First-principles data

compound & symmetry & case & theory & result \\
\hline
nickel antimonide Ni3Sb & Pmmn, No. 59 & nickel–antimony anti-site defect pair, charge: 0 & r²SCAN & swap energy ΔE_swap for two nearby atoms 1.99 eV \\
FeSbSe & P2_1/c, No. 14 & Br substitutional on Se (BrSe) & r2SCAN with HSE06 band edges & zero-phonon transition energy for hole capture by the q = 0 defect 0.64 eV; relaxation energy for hole capture in charge state 0 0.12 eV; average phonon energy ⟨ħω⟩ for hole trapping at a defect of charge 0 30 meV; lower-bound estimate of the Huang–Rhys parameter S for hole trapping in charge state 0 4.2; classical activation barrier to radiationless hole capture at a centre of charge 0 0.53 eV; PL band maximum ħω_max for radiative capture of a VBM hole in charge state 0 0.51 eV \\
titanium manganese iridium germanide TiMnIrGe & F-43m, No. 216 & (110) surface plane, TiMnIrGe termination above TiMnIrGe & r²SCAN & surface energy per unit area 2.31 J/m2 \\
LiErGe & P-62m & (10-10) surface, ending in LiErGe over Li & r²SCAN & work function 2.93 eV \\